First-principles data

With PBEsol, we obtain for Sr2PdLiN (P4/mmm) a density of 4.823 g/cm³, a mean distance to the nearest neighbour of 2.463 Å, a lattice constant a of 5.157 Å, a lattice constant c of 3.918 Å and a mean distance from the Li site to its 2 nearest neighbours of 1.959 Å. Calculations on HfRu2Ge (Fm-3m) with r²SCAN yield a density of 12.57 g/cm³, a mean distance to the nearest neighbour of 2.689 Å, a lattice constant a of 6.211 Å and a mean distance from the Hf site to its 8 nearest neighbours of 2.689 Å. Calculations on ordered CuS0.25Se0.25Te0.5 (P3m1) with r²SCAN yield a density of 5.990 g/cm³, a mean distance to the nearest neighbour of 2.364 Å, a lattice constant a of 3.843 Å, a lattice constant c of 13.44 Å and a mean distance from the Cu site to its 4 nearest neighbours of 2.423 Å. Calculations on AgAuN4Te2 (P-1) with r2SCAN+D3(BJ) yield a density of 4.879 g/cm³, a mean distance to the nearest neighbour of 1.846 Å, a lattice constant a of 4.034 Å, a lattice constant b of 6.307 Å, a mean distance from Au to its 2 nearest neighbours of 2.568 Å and a mean distance from Ag to its 2 nearest neighbours of 2.689 Å.